Calculated properties

| crystal | space group | system | method | remark | result | experimental value |
|---|---|---|---|---|---|---|
| TiAs2Se2 | R-3m, No. 166 | spin-orbit: if heavy | isotropic Eliashberg theory in r2SCAN | relaxed again to a c axis 7% longer than its try's | superconducting critical temperature Tc from the isotropic Eliashberg equations 0.0 K | - |
| LaI3 | R-3c, No. 167 | - | MPB, on r2SCAN with the gap of HSE06 | - | minimum pitch between two waveguides at 450 nm 680 nm | - |
| Cs2Au | Pbcn, No. 60 | wavelength: 1550, thickness: 10 | r²SCAN | - | lowest plasma energy ħω_p over all polarisations 0.95 eV; second-largest principal plasma energy ħω_p as a fraction of the largest 0.80; width of the transparency window above the lowest plasmon 0.00 eV; optical reflectivity at a wavelength of 1550 nm 39 %; LSPR quality factor −ε′/ε″ (λ = 1550 nm) 0.02; color coordinate L* 46 | - |
| alpha-ThSi2-type LaSi2 | I41/amd | gap: HSE06 | an index that was given by hand | with an index that was given by hand | best focus (BF) difference between two pitches on the photomask 6.1 nm; thickness needed to block 193 nm light to OD 3 58 nm; contrast of the reticle's dense line/space pattern 96.5 %; film refractive index at 193 nm 1.84; extinction coefficient κ of the film at a wavelength of 193 nm 1.84 | - |
| MgZnF4 | I-4m2, No. 119 | - | r²SCAN | - | K0 83 GPa | - |
| Zr2Nb5In | P4/mmm, No. 123 | - | r²SCAN | - | shear elastic modulus 17 GPa; E 50 GPa | - |
| Ti4N3 | R-3m, No. 166 | - | r²SCAN | - | average volume per atom 10.7 Å³/atom | - |
| AlB2-type TiB2 | - | spin-orbit: if heavy | phonons alone in r2SCAN, at 300 K | - | electron-phonon resistivity ρe-ph at T = 300 K 6.69 μΩ·cm; electron MFP at 300 K (r²SCAN, incl. SOC correction if any) 37.8 nm | resistivity 9 μΩ cm (C32 hexagonal) |